Simulation summary

NiGa/InAlP2(110) interface | r²SCAN with HSE06 band edges (remark: this method failed a lab check: a barrier's change between two contacts on one III–V crystal; this method failed a lab check: a barrier's change between two nitrides or other such compounds on Si or Ge) | n-type Schottky barrier height 1.01 eV | p-type Schottky barrier height 1.23 eV
cubic Nb(110)/monoclinic AlNbO4(001) | r²SCAN+rVV10 with HSE06 band edges (remark: this method failed a lab check: a barrier's change between two metals on one substrate) | n-type Schottky barrier height 0.481 eV | p-type Schottky barrier height 4.63 eV
Yb3Ge5/ZnTe(001) interface | r²SCAN with HSE06 band edges (remark: this method failed a lab check: a barrier's change between two contacts on one III–V crystal; this method failed a lab check: a barrier's change between two nitrides or other such compounds on Si or Ge) | n-type Schottky barrier height 0.905 eV | p-type Schottky barrier height 1.05 eV
monolayer WS2 on PdTe2 | r²SCAN+rVV10 with HSE06 band edges (remark: this method failed a lab check: a barrier's change between two contacts, against spectra) | n-type Schottky barrier height 0.961 eV | p-type Schottky barrier height 1.11 eV
hexagonal Co(0001)/tetragonal PrOI(001), coincidence cell 2 | r²SCAN+rVV10 with HSE06 band edges (remark: this method failed a lab check: a barrier's change between two metals on one substrate; 4f levels left out) | n-type Schottky barrier height 1.30 eV | p-type Schottky barrier height 3.02 eV
TiGe2/GaP(001) interface | r²SCAN with HSE06 band edges (remark: this method failed a lab check: a barrier's change between two contacts on one III–V crystal; this method failed a lab check: a barrier's change between two nitrides or other such compounds on Si or Ge) | n-type Schottky barrier height 1.14 eV | p-type Schottky barrier height 1.10 eV